Simulation summary

low-density amorphous InGaZnO4 (4.75 g/cm³), O atom (bonded to 1 In and 2 Ga at 1.81 to 2.07 Å), defect-free, melt-quenched sample 4 / LAK on r2SCAN geometries (remark: such values missed their lab check; a learned potential made the glass) / quadrupole coupling C_Q of ¹⁷O 5.53 MHz